AM05 gives $\mathrm{Bi_{S}}$ in cesium potassium sulfide Cs$_{3}$KS$_{2}$ [P$\bar{4}$m2] (sublattice concentration 1/8) (remark: doubtful: it includes the strain energy of another functional's geometry) a substitution energy of 2.81 eV.
MACE-MPA-0+D3(BJ) (machine-learned potential) predicts that Ni substituting for Al in Nb3Al2C [P4132] (1 in 8) has a substitution energy of -0.05 eV.